Computed values

- bare monoclinic HfO2(-111), Cl atom (bonded to Mo; 4.0 Å above the adsorbate-free surface's top heavy atom) of intact adsorbed MoOCl4, coverage 0.76 per nm²: r2SCAN ΔSCF on r2SCAN+rVV10 geometries (remark: not checked against measurements) initial-state component of the Cl 2p3/2 binding energy shift with respect to Cl bound to Mo in gaseous MoOCl4 -0.84 eV
- dissociation RuCl4* → RuCl3* + Cl* on the mixed Ru/Si-terminated RuSi(110) surface (CsCl structure) precovered with 7.2 CH3 per nm², 0.97 nm² of surface per periodic cell: optB88-vdW//rev-vdW-DF2 (remark: the same calculation in rev-vdW-DF2 missed its lab check on clean surfaces' barriers; the saddle has no imaginary mode on a rigid slab; the surface itself rearranges; the layer rearranges into a higher form than its reference, and a lower one may exist) TS energy vs. gas-phase reactant -0.89 eV, ΔE_a,app (covered − clean), with gas-phase reference states 2.99 eV
- MoO2(acac)2 on O-precovered Mo(321) (7.8 O per nm²), 1.67 nm² cell, acac: acetylacetonate: optB88-vdW//rev-vdW-DF2 (remark: the same calculation in rev-vdW-DF2 missed its lab check on clean surfaces) E_ads (negative if bound) -3.85 eV
- α-quartz SiO2(10-10) slab with vicinal silanols at 7.6 per nm², band of the Si-O stretch of OH bonded to Si (one mode per cell) at the reacting site before the step O-H* + SiMe3(NMe2) → O-SiMe3* + HNMe2, cell covering 1.3 square nanometres: r2SCAN+rVV10 average length of the bonds undergoing the stretching vibration 1.636 Å, k_∥ (Cartesian, interatomic, along the bond) 24.9 eV/Å²
- post-reaction complex of the abstraction Zn(C2H5)2 + O → Zn(C2H4)(C2H5) + OH in the gas phase, triplet multiplicity: ωB97X-D3(BJ) entropy relative to the separated reactants at 298 K and 1 bar -91.5 J/(mol K), zinc–oxygen interatomic distance for the additional bond joining the reactants 1.81 Å, Mayer bond order of the extra zinc–oxygen bond connecting the two reactant fragments 0.94, net Hirshfeld charge on the first reactant moiety 0.47 e, total spin population on the atoms of the first reactant 1.97
- HfZrO4 [P21], interstitial Pd, an ordered alloy: G₀W₀@r2SCAN + r2SCAN relaxation energies (remark: a lower state may be missing; less sure for a partly filled d or f shell; an unsure finite-size correction; a charge may not be stable; the host's gap may be too narrow; not converged with the cell's size; not checked against measurements) transition level (+4/+3) above E_v 1.12 eV
- Nb monomer on Al(100): r2SCAN+rVV10 (remark: this method missed its lab check on barriers; the adatom is metastable, as it's lower once it enters or rearranges the surface; functionals disagree on its spin) E_exch, barrier for swapping with a top-layer atom 0.258 eV
- hydrogenated amorphous silicon carbide (SiC:H) with 42% H (modelled as Si40C44H60), reaction Si-Si + H2S → Si-SH + H-Si of one molecule with one Si-Si bond, at one 2.47 Å bond picked as typical, with the attacked Si bonded to 3 C and 1 Si, and the leaving Si to 3 C and 1 Si at angles of 101°, 110° and 119° to the bond, at the transition state: r2SCAN+rVV10 (remark: the glass is a bond-switching model) imaginary wavenumber ν̃‡ with the spectator glass atoms fixed 695 cm^-1, Si···Si separation between the attacked centre and the departing atom 2.85 Å, interatomic distance from the attacked Si center to the S of the reacting molecule 2.52 Å, r(S_mol···H_transferred) 1.53 Å, distance d(Si–H) between the leaving and transferred atoms 1.84 Å
- amorphous InGaZnO_x (In/Ga/Zn molar ratio 2/2/1), O atom (neighbours Ga at 1.84 Å (which has 4 O), Zn at 1.92 Å (4 O), In at 2.20 Å (6 O)), melt-quench model no. 7, without defects, 1 eV smearing, energy calibration from the experimental ZnO peak position: r2SCAN with a full core hole (remark: not checked against measurements; a learned potential made the glass) absolute height of the 1st of 3 peaks in the oxygen K-edge absorption spectrum 1.03 Mb, absolute height of the 2nd of 3 peaks in the oxygen K-edge absorption spectrum 0.84 Mb, O K-edge absorption cross section at the 3rd of 3 peaks 0.53 Mb
- SiH3Cl adsorbed on Si-terminated tetragonal WSi2(112) precovered with 6.4 Br per nm², 1.24 nm² cell: rev-vdW-DF2 (remark: the surface itself rearranges; the layer has a lower arrangement that the search missed) adsorbate net charge from Bader charge analysis -0.02 e, Δφ on adsorption 0.12 eV, upper end of the adsorbate's harmonic vibrational spectrum 2207 cm^-1
- amorphous InGaZnO_x (In/Ga/Zn molar ratio 1/4/1), Ga atom (bonded to 6 O at 1.96 to 2.07 Å), pristine structure from quench run 5: HSE06 on r2SCAN geometries (remark: such values missed their lab check; a learned potential made the glass; the sign means little, as η is near 1) ⁷¹Ga QCC (C_Q) -8.7 MHz
- amorphous indium-gallium oxide (3:1 In:Ga), O atom (neighbours Ga at 1.89 Å (which has 4 O), Ga at 1.97 Å (4 O), In at 2.23 Å (6 O), In at 2.43 Å (5 O); 3.97 Å from the defect) at an O vacancy (charge +2; the missing O was bonded to 2 In and 2 Ga; nearest metals Ga at 2.0 Å, Ga at 2.1 Å, In at 2.6 Å, In at 2.7 Å and In at 3.6 Å): LAK on r2SCAN geometries (remark: such values missed their lab check; a learned potential made the glass; the sign means little, as η is near 1) ¹⁷O quadrupole coupling constant (C_Q) -3.43 MHz, electric-field-gradient (EFG) asymmetry η 0.86
- amorphous InGaZnO_x (In/Ga/Zn molar ratio 10/1/1), In atom (bonded to 5 O at 2.03 to 2.32 Å), pristine structure from quench run 5: HSE06 on r2SCAN geometries (remark: such values missed their lab check, which had only other elements; a learned potential made the glass) indium-115 quadrupolar coupling C_Q 332 MHz
- hydroxylated α-Al2O3(0001) with a bridging OH density of 15.3 nm⁻², band of the O-H stretch of hydrogen-bonded OH bonded to two Al (the lower in wavenumber of 2 such; one mode per cell) at the reacting site before the step O-SiMe3* + Al2Me6 → O-Al2Me5* + SiMe4 (earlier: SiMe3(NMe2) binds at O-H and loses NMe2 as HNMe2), cell covering 1.4 square nanometres: r2SCAN+rVV10 average length of the bonds undergoing the stretching vibration 0.973 Å, k_∥ (Cartesian, interatomic, along the bond) 44.0 eV/Å², d(H···O) 2.09 Å
- 4H-SiC [#186], (Si_C + V_C) complex, on two quasi-cubic C lattice sites, total spin moment 0 μB in the +2 charge state and 1 μB in the +1 charge state: r2SCAN generalized coordinate change ΔQ, charge states +2/+1 1.67 amu^½ Å, ΔR_max between charge states +2 and +1 0.21 Å
- monoclinic ZrO2 [#14], (Al_Zr + Ge_Zr) complex, ground-state configuration in each charge state: r2SCAN (remark: its two charges lie on unlike sites or axes; not checked against measurements) transition level (-1/-3) above E_v 3.15 eV, pressure coefficient of the (-1/-3) transition level relative to the valence band maximum 43 meV/GPa, pressure dependence of the (-1/-3) level depth below E_C, d(E_C − E_T)/dP -42 meV/GPa